First-principles data

r²SCAN+rVV10 run on a-HfO₂ with a surface OH coverage of 6.7 per nm², diethylzinc adsorbed on a full inhibitor layer of butanethiol (bound by BuSH + OH* → C4H9S* + H2O; 3.3 per nm²), 1.19 nm² surface unit cell (remark: not checked against measurements; one patch of a glass that a learned potential made) finished: energy of molecular adsorption, with negative values meaning bound = -0.67 eV